r²SCAN run on InGaZnO4 (amorphous, low density, 5.53 g/cm³), O atom (bonded to 1 In, 1 Ga and 1 Zn; 2.51 Å from the defect) at an O vacancy holding one H (charge -1; as H on metal; the missing O was bonded to 1 Ga and 2 Zn; nearest metals Zn at 1.8 Å, Zn at 2.5 Å, Ga at 2.7 Å, Zn at 3.4 Å and Ga at 3.8 Å) (remark: such values missed their lab check; a learned potential made the glass; metals trap two of the electrons, and in HSE06 such forms are almost never as stable as charge +1) finished: ¹⁷O quadrupole coupling C_Q (eQV_zz/h) = 5.56 MHz, quadrupolar asymmetry parameter η_Q = 0.36